Simulation summary

- CdHg4SeS4 in P1: DFT-PBEsol formation energy -0.3 eV per atom
- WMo2S3Te3 in Cm, sheet, 1 layer: optPBE-vdW (remark: doubtful: it includes the strain energy of another functional's geometry) formation energy -0.4 eV per atom